{"compound": "Al2SeS2", "space_group": "I41md", "method": "r2SCAN+rVV10", "highest phonon frequency ω_max [cm⁻¹]": 528, "frequency of the highest longitudinal optical (LO) mode at the Γ point [cm⁻¹]": 528, "DOS-weighted average phonon frequency ωav [cm⁻¹]": 265, "Debye temperature from the mean lattice vibrational frequency [K]": 507, "max. phononic bandgap width [cm⁻¹]": 24, "zero-point vibrational energy (ZPVE) [meV/atom]": 49.2}